We ran r²SCAN+rVV10 on the band of the bend of OH bonded to Hf and Si (mixed with the Si-O stretch of O bonded to Hf and Si; 2 modes per cell) at the reacting site after the step O-HfCl3* + MeNH2 → O-HfCl2(NHMe)* + HCl (earlier: HfCl4 binds at O-H and loses Cl as HCl) on hydroxylated (101) face of α-cristobalite SiO2 with 4.9 OH nm⁻² present as single silanols (1.6 nm² cell) (remark: not checked against measurements; the product may have lower forms) and found that its surface-normal component of the infrared intensity per cell is 390 km/mol.
We ran r²SCAN ΔSCF on r²SCAN+rVV10 geometries on a Cl atom (bonded to 2 Cu of the surface) of the adsorbed product of the step MoCl5 → MoCl4* + Cl* on adsorbate-free Cu(110) (coverage 0.93 per nm²) (remark: its lab check passed, but had no case like this; the product may have lower forms) and found that its BE(Cl 2p3/2) relative to the Fermi edge with single-line experimental calibration is 198.02 eV.
We ran r²SCAN+rVV10 on antipolar Pbca-Hf0.5Zr0.5O2 with 3.12% of the host cations replaced by barium and 6.25% by tantalum (stress-free, one quasi-random Zr15Hf14Ta2BaO64 cell) (remark: not checked against measurements) and found that its ΔE relative to the polar Pca2_1 phase is -18.2 meV per formula unit.
We ran optB88-vdW//rev-vdW-DF2 on the reaction CH3CH2I* → CH2CH2I* + H* on Ru(0001) precovered with 9.8 CO per nm² (1.02 nm² cell) (remark: not checked against measurements; an adsorbed state may be short-lived) and found that its surface reaction energy ΔE, each adsorbate in its own cell is 0.85 eV.
We ran r2SCAN on polar orthorhombic HfO2 (space group Pca2_1) with 6.25% of the cations replaced by Al and 6.25% by Ta ((001) film at -2% biaxial strain, one quasi-random Hf28Al2Ta2O64 cell, uniform polarization reversal through the tetragonal structure) (remark: the same calculation in r2SCAN+rVV10 missed its lab check; real films switch at far lower fields) and found that its Ec,int from the path's maximum slope, forward direction is 19.8 MV/cm and its Ec,int from the path's maximum slope, backward direction is 18.3 MV/cm.
We ran r2SCAN on a helium interstitial defect in IrO2 (iridium dioxide) in P4_2/mnm, No. 136 (most stable site, He next to 6 O and 2 Ir) (remark: rough, from a coarse k-mesh) and found that its Ω_rel is 1.9 Å^3.
We ran DD-r²SCAN on the tin-copper pair (Sn_Hf–Cu_i) in m-hafnium dioxide (in its lowest form at each charge) (remark: not checked against measurements) and found that its lowest eigenvalue of the elastic dipole tensor in charge state +1, with the Fermi level at the VBM (positive for lattice expansion) is 3.3 eV, its intermediate principal value of the elastic dipole tensor (positive = expansive) for charge state +1, Fermi level at the VBM is 9.7 eV and its highest elastic dipole principal value for the defect with charge +1, Fermi level at the top of the valence band (expansion positive) is 12.0 eV.
When oxygen interstitial near the heterointerface of an amorphous HfO2 film on amorphous InGa3Zn2O8 (6.3 Å into the amorphous InGa3Zn2O8 from interface 1, bonded to 1 Ga + 1 O at charge +1, bonded to 1 Ga + 1 In + 2 Zn at charge -2) is calculated with TASK (remark: one site in one model; includes a wider rearrangement of the stack; the defect moves or rebonds away from this site; not converged with the cell's size; its depth differs with its charge; the same calculation in HSE06 missed its lab check), the spacing of the (q/q−1) and (q+1/q) charge transition levels, U_eff = ε(q/q−1) − ε(q+1/q), at q = 0 is 1.15 eV and the spacing of the (q/q−1) and (q+1/q) charge transition levels, U_eff = ε(q/q−1) − ε(q+1/q), at q = -1 is -0.90 eV.
When H interstitial in amorphous In-Sn-O (In:Sn = 9:1) (mean over sites) is calculated with HISS (remark: a learned potential made the glass; not checked against measurements), the smallest single-jump barrier for the proton to move to another O, charge +1 is 0.66 eV.
When the reaction SiH3Cl* → SiH3* + Cl* on Si-terminated tetragonal MoSi2(112) precovered with 3.6 (Cp) per nm² (1.65 nm² cell) is calculated with rev-vdW-DF2 (remark: this method missed its lab check on clean surfaces' barriers; the barrier may be too high, as the path starts above the reactants' lowest state; the layer rearranges into a higher form than its reference, and a lower one may exist; the search may have missed a lower arrangement of the layer; the clean surface's cell may differ in width), the change in apparent activation energy relative to the clean surface, both measured from the gas phase is 0.94 eV.
When gaseous CoI(CO)3 is calculated with ωB97M-V//ωB97X-D3(BJ), the ground-state spin multiplicity (2S+1) is 3.
We ran RPBE on r²SCAN geometries on an yttrium-on-iridium substitution in IrAl in Pm-3m, No. 221 (remark: not checked against measurements; may not be converged with the cell's size) and found that its dissolution energy of Y with elemental bulk Y and Ir as reference states is 3.29 eV.
We ran PBEsol at r²SCAN's lattice on the hydrogen-hydrogen pair (H_i–H_i) in BN (boron nitride) in F-43m, No. 216 (charge 0, C3v symmetry, local vibrational mode: the highest of 3, mainly a stretch of N-H) and found that its harmonic vibrational frequency is 3712 1/cm.
We ran rev-vdW-DF2 on the band of the antisymmetric C-H stretch of CH2 bonded to C and Rh (one mode per cell) at the reacting site after the step ZnEt2 → ZnEt* + Et* on adsorbate-free Rh(111) (1.0 nm² cell) (remark: the product may have lower forms) and found that its mean internuclear distance r of the bonds taking part in the stretch is 1.104 Å.
When CH2 on PF3-precovered Ir(111) (2.9 PF3/nm²) (1.03 nm² cell) is calculated with r²SCAN+rVV10//rev-vdW-DF2 (remark: the same calculation in rev-vdW-DF2 missed its lab check on clean surfaces; an adsorbed state may be short-lived), the formation energy w.r.t. CH4(g) + H2(g) is 0.65 eV and the ΔE_ads relative to the clean surface (positive = weaker adsorption) is 0.01 eV.
When a Si vacancy near the SiO2/Si(001) interface (model 3) (2.1 Å into the Si from interface 1, at a site bonded to 4 Si) is calculated with HISS (remark: one site in one model; shallow levels aren't counted; the defect moves or rebonds away from this site; includes a wider rearrangement of the stack; its rebonding leaves an atom further out short of a bond), the stable defect charge at EF − EV = 0, with EV that of Si is 1 e and the equilibrium charge state at EF = EC in Si is -1 e.
When the magnesium-oxygen pair (Mg_Si–O_i) in 4H-silicon carbide (4H polytype, charge -1, Cs symmetry, local vibrational mode: the highest of 2, mainly a stretch of C-O) is calculated with r2SCAN, the harmonic vibrational frequency is 1286 1/cm, the harmonic vibrational frequency with ¹⁸O substituted for ¹⁶O at the defect O atom is 1253 1/cm and the harmonic frequency with ¹³C replacing one ¹²C atom 1.36 Å from the defect's O is 1262 1/cm.
We ran HSE06 on an iron-on-lanthanum substitution in A-lanthanum(III) oxide (charge +3, spin 2, about C1 symmetry, nucleus: La with 7 O at 2.31 to 2.71 Å, 6.01 Å from the atom with the most spin) (remark: hardly checked against measurements for such a metal; this charge is never the stable one; a lower, rearranged state exists; the isotropic part lacks core polarization) and found that its A_iso(¹³⁹La) is 1.99 MHz and its anisotropic ¹³⁹La hyperfine coupling constant b (A∥ = a + 2b) is 8.43 MHz.
When an O atom (bonded to 3 Ga and 1 Zn; 2.96 Å from the defect) at interstitial H (charge -1; as H on metal; nearest metals Ga at 1.7 Å, Zn at 1.8 Å, Ga at 2.8 Å, Ga at 3.0 Å and Ga at 3.1 Å) in amorphous In-Ga-Zn oxide (In:Ga:Zn = 1:4:1) is calculated with r2SCAN (remark: not checked against measurements; a learned potential made the glass; usually not the lowest form at this charge; without the cell's charged background, about 0.2 eV higher per unit of positive charge; with the core hole its sign may differ), the initial-state O 1s core-level shift (CLS) from the mean O binding energy in the defect-free film is -0.07 eV and the O 1s BE shift (initial state only, same atom, defective minus pristine) is 0.01 eV.
When an O atom (bonded to 2 Ga and 2 Zn at 1.89 to 2.28 Å) (the lower in coupling of 2 such) in amorphous Ga-Zn oxide (Ga:Zn = 1:1) (defect-free, quenched sample 4) is calculated with r2SCAN (remark: such values missed their lab check; a learned potential made the glass; the sign means little, as η is near 1), the ¹⁷O C_Q is 3.00 MHz and the EFG asymmetry parameter η is 0.92.
We ran HSE06 on the fluorine-hafnium pair (F_O–Hf_Zr) in monoclinic zirconium oxide (charge 0, spin 1/2, on the O site with 3 Zr at a mean 2.09 Å, about C1 symmetry, nucleus: Zr with 7 O at 2.04 to 2.28 Å, 3.37 Å from the atom with the most spin) and found that its ∫(ρ↑ − ρ↓) dV over the atom's Voronoi cell is 0.046 electrons, its s-orbital spin population in the atom's PAW sphere is 0.003 electrons and its integrated d spin density inside the atomic PAW sphere is 0.032 electrons.
We ran r2SCAN on Y on Ge's site in α-quartz GeO2 in P3121 (net spin 2 μB at charge +1 and 1 μB at charge 0) (remark: it has rearranged away from the named sites; the same atoms are lower as another defect; the spin is unsure; such values missed their lab check) and found that its effective vibrational quantum ħΩ at charge +1 along the generalized coordinate Q between charge states +1 and 0 is 17 meV, its E(q = 0, Req of q = +1) − E(q = 0, Req of q = 0) is 1.26 eV, its Huang–Rhys factor S for relaxation in charge state 0 from the geometry of charge state +1 is 75 and its effective vibrational quantum ħΩ at charge 0 along the generalized coordinate Q between charge states +1 and 0 is 13 meV.
We ran r2SCAN on a Ga atom (bonded to 4 O; 3.52 Å from the defect) at an O vacancy with one H 3.6 Å away (charge -1; as H on metal; the missing O was bonded to 1 Ga and 3 Zn; the metals nearest to the vacant site are Zn at 1.2 Å, Ga at 1.6 Å, Zn at 2.4 Å, Ga at 3.0 Å and Ga at 3.5 Å) in amorphous In-Ga-Zn oxide (In:Ga:Zn = 1:3:2) (remark: not checked against measurements; a learned potential made the glass; metals trap two of the electrons, and in HSE06 such forms are almost never as stable as charge +1; without the cell's charged background, about 0.2 eV higher per unit of positive charge; with the core hole its sign may differ) and found that its initial-state Ga 1s core-level shift (CLS) from the mean Ga binding energy in the defect-free film is -0.27 eV and its Ga 1s BE shift (initial state only, same atom, defective minus pristine) is 0.06 eV.
We ran HSE06 ΔSCF on an O atom (bonded to 2 Si at 1.62 to 1.63 Å with an angle of 143°; 5.2 Å from the defect's centre; 4.5 Å into the amorphous SiO2 from the other interface) at an O vacancy (charge 0; 4.6 Å into the amorphous SiO2 from the interface) in a stack of o-Hf0.5Zr0.5O2(100)/a-SiO2 heterostructure (remark: atoms' shifts narrowly missed their lab check; one small model of the interface; the alloy is an ordered stand-in; includes this model's interface dipole) and found that its chemical shift of the O 1s line relative to its mean in defect-free orthorhombic Hf0.5Zr0.5O2 is 1.68 eV.
We ran r²SCAN molecular dynamics on one impact of a neutral 25 eV Xe atom on clean (110) surface of molybdenum (incident along the normal, aimed at a point 0.1 Å from the highest Mo atom, on a line that passes 0.10 Å from Mo at the top and 1.47 Å from Mo 2.1 Å below the top, slab at 0 K, depths below the host's highest atom, negative above it) (remark: the total energy wasn't well conserved; one trajectory, not a mean) and found that its ΔE_pot at 1.3 fs is -0.05 eV, its ΔE_pot at 11.6 fs is -0.08 eV, its ΔE_pot at 22.3 fs is -0.08 eV, its ΔE_pot at 33 fs is 0.41 eV, its ΔE_pot at 44.2 fs is 6.16 eV and its ΔE_pot at 52.2 fs is 12.04 eV.
When the band of the C-C stretch of CH bonded to two C (mixed with the bend of CH bonded to two C; the highest in wavenumber of 3 such; 2 modes per cell) at the reacting site after the step N-H* + SiPh(OMe)3 → N-SiPh(OMe)2* + MeOH on β-phase Si3N4 (0001) surface with areal densities of 6.0 NH2/nm² and 6.0 NH/nm² (1.5 nm² cell) is calculated with rev-vdW-DF2 (remark: not checked against measurements; the product may have lower forms), the surface-normal component of the infrared intensity per cell is 0.2 km/mol.
When the aqueous cleavage of the Si-Si bond of SiH2(NH2)-SiH3 (a cluster model of silicon-rich nitride) by OH⁻ (3 further explicit waters, etchant at 1 mol/L, associative path) is calculated with PBE0-D3(BJ)/SMD//B3LYP-D4 (remark: this method missed its lab check), the Gibbs free energy of association of the separated reactants into the reactant complex at 25 °C is 26.0 kJ mol⁻¹, the Gibbs free energy difference ΔG at 25 °C of transition state 1 (Si-O formation accompanied by H transfer) with respect to the sum of the isolated reactants is 38.1 kJ mol⁻¹, the free-energy difference at 25 °C (first intermediate, an adduct, minus separated reactants) is 18.5 kJ mol⁻¹, the ΔG_TS2 (Si-Si breaking, T = 25 °C, relative to the free reactants) is 32.8 kJ mol⁻¹, the ΔG of the second intermediate vs. separated reactants (bond broken, new group bound to the center, 25 °C) is 3.0 kJ mol⁻¹ and the Gibbs free energy of TS3 (H transfer) relative to the separated reactants at 25 °C is 5.5 kJ mol⁻¹.
We ran ωB97X-D3(BJ) on the gas-phase ligand exchange Ni(EtCp)2 + Al(CH3)3 → Ni(EtCp)(CH3) + Al(EtCp)(CH3)2 and found that its relative entropy of the step-1-of-2 transition state with respect to the separated reactants at 298 K and 1 bar, triplet pathway is -199.6 J/(mol K) and its change in zero-point energy from the separated reactants to the transition state of step 1 in the 2-step triplet path is 5.7 kJ mol⁻¹.
When a substitutional gold dopant in α-germanium (at the measured lattice, charge -2, spin 1/2, about Cs symmetry, nucleus: Ge with 3 Ge at 2.41 to 2.46 Å and 1 Au at 2.42 Å, 3.89 Å from the atom with the most spin, mean of 2 alike) is calculated with r²SCAN on HSE06 geometries (remark: sensitive to the k-mesh; the isotropic part lacks core polarization), the isotropic hyperfine coupling A_iso of the ⁷³Ge nucleus is -15.4 MHz and the ⁷³Ge anisotropic hf coupling A_aniso (A∥ = A_iso + 2A_aniso) is -2.22 MHz.
When the aqueous cleavage of the Ge-O bond of Ge(OH)3-OGe(OH)3 (a cluster model of GeO2) by acid hydrolysis with H3O⁺ (4 further explicit waters, etchant at 1 mol/L, associative path) is calculated with ωB97M-V/SMD//B3LYP-D4 (remark: this method missed its lab check; probably too high, as the hydronium must stay beside the bond), the electronic energy of adduct INT3 minus the sum of the electronic energies of the isolated reactants is -41.8 kJ mol⁻¹, the electronic energy change from the isolated reactants to the fourth TS (cleavage of the germanium–oxygen bond) is -39.8 kJ mol⁻¹ and the relative electronic energy of the product complex (separated reactants set to zero) is -52.1 kJ mol⁻¹.
When an O atom (bonded to 2 In and 2 Ga; 2.99 Å from the defect) at interstitial H (charge +1; as a hydroxyl; nearest metals Ga at 2.5 Å, In at 2.7 Å, In at 2.7 Å, Ga at 2.8 Å and In at 3.1 Å) in non-crystalline In-Ga oxide of metal composition In:Ga = 1:1 is calculated with r2SCAN (remark: such values missed their lab check; a learned potential made the glass; the sign means little, as η is near 1), the ¹⁷O C_Q is -2.60 MHz and the EFG asymmetry parameter η is 0.98.
When the removal of one surface atom as TiCl4(g) on HCl-covered tetragonal SrTiO3(001), TiO2-terminated, at 9.9 HCl per nm², starting from the bare surface (1.21 nm² cell) is calculated with rev-vdW-DF2//r²SCAN+rVV10 (remark: not checked against measurements; a rebuilt layer, which a real surface needn't reach; an upper bound), the removal energy at the easiest site found, with any ligands taken from the surface is 3.21 eV.